Calculated properties

- α-cristobalite SiO2(101) with 4.9 single silanols per nm², band of the Si-O stretch of OH bonded to Hf and Si (one mode per cell) at the reacting site before the step O-Hf(OMe)3* → O-HfH(OMe)2* + H2C=O (earlier: Hf(OMe)4 monomer binds at O-H and loses OMe as MeOH), 1.6 nm² cell: r2SCAN+rVV10 mean internuclear distance r of the bonds taking part in the stretch 1.665 Å, longitudinal Cartesian force constant between the bonded atoms 20.3 eV/Å²
- bare (-111) surface of monoclinic HfO2, N atom (in C2H6N; bonded to 2 C, and to Hf of the surface) of the adsorbed product of the step Zr(NMe2)4 → Zr(NMe2)3* + NMe2*, coverage 0.76 per nm²: r2SCAN ΔSCF on r2SCAN+rVV10 geometries (remark: its lab check passed, but had no case like this; the product may have lower forms) N 1s binding energy (referenced to the vacuum level of the adsorbate-free surface, calibrated to one measured line) 402.09 eV